Simulation summary

Sc8Si4TeSe3 in R-3m / r²SCAN / energy of mixing from Sc2SiTe and Sc2SiSe in the R-3m structure: 13.28 meV/atom